First-principles data

Compound & System & Method & Remark & C_Q(¹⁷O) [MHz] \\
\hline
InGaZnO4 in a low-density amorphous state at 5.24 g/cm³ & O atom (bonded to 1 In and 2 Ga; 2.66 Å from the defect) at interstitial H (charge -1; as H on metal; nearest metals Ga at 1.6 Å, In at 2.0 Å, Ga at 2.9 Å, Ga at 3.1 Å and Ga at 3.1 Å) & HSE06 on r2SCAN geometries & such values missed their lab check; a learned potential made the glass; usually not the lowest form at this charge & 5.61 \\